First-principles data

crystal, symmetry, case, method, CBM effective mass [m0]
scheelite SrWO4, I41/a, -3% biaxial strain in the (001) plane, r²SCAN, 3.55